TiW2 (Fmmm)
functional: r²SCAN
ρλ along the worst axis: 9.15 ×10⁻¹⁶ Ω m²

Ca4IrGa (C2/c)
functional: r²SCAN
ρλ along the worst axis: 49.4 ×10⁻¹⁶ Ω m²

Cu5Ge2 (R3m)
functional: r²SCAN
ρλ along the worst axis: 9.57 ×10⁻¹⁶ Ω m²

PuPdIn (P63/mmc)
functional: r²SCAN
ρλ along the worst axis: 20.9 ×10⁻¹⁶ Ω m²

Y9Mg5Pt4 (P4/mmm)
functional: r²SCAN
ρλ along the worst axis: 29.4 ×10⁻¹⁶ Ω m²

Fe3Ni12Si (P4/mmm)
functional: r²SCAN
ρλ along the worst axis: 15.6 ×10⁻¹⁶ Ω m²
current spin polarization: 66 %

DyMnGe (Pnma)
functional: r²SCAN
ρλ along the worst axis: 28.4 ×10⁻¹⁶ Ω m²

Fe2Ni (Cmcm)
functional: r²SCAN
ρλ along the worst axis: 10.2 ×10⁻¹⁶ Ω m²
current spin polarization: 75 %